Simulation summary

Formula & Symmetry & Functional & Bulk modulus B [GPa] \\
\hline
titanium vanadium oxide TiVO₄ & Pca2₁, orthorhombic & PBEsol & 209 \\
copper(II) tantalate (CuTa₂O₆) & P1̄, triclinic & PET-OMat-S (machine-learned potential) & 104 \\
La₆SbAs₅ & C2/m, monoclinic & PET-OMAD-S (machine-learned potential) & 62 \\
Mg₂CaSrLi₂Si₂N₆ & C2, monoclinic & PBEsol & 105 \\